First-principles data

Task: estimate the r2SCAN result for SnGeO4 (space group Cmmm) (remark: without LO-TO splitting).
Answer: highest phonon wavenumber at q = 0 (without LO–TO splitting) 808 1/cm

Q: What does PBEsol give for W$_{2}$CrMo (space group P4/mmm, tetragonal) (remark: without LO-TO splitting)?
A: The highest phonon wavenumber at q = 0 (without LO–TO splitting) is 294 1/cm.